Simulation summary

According to PBEsol on HSE06 geometries, the sulfur–selenium complex (S_Si–Se_Si) in Si-I (charge +1, spin 1/2, about C3v symmetry, nucleus: Si with 3 Si at 2.33 to 2.35 Å and 1 Se at 2.41 Å, 4.77 Å from the atom with the most spin, mean of 3 alike) (remark: probably depends on the cell's size; sensitive to the k-mesh; the isotropic part lacks core polarization) has a Fermi-contact hyperfine coupling a for silicon-29 of -9.12 MHz and an anisotropic ²⁹Si hyperfine constant b (A∥ = a + 2b) of -4.06 MHz.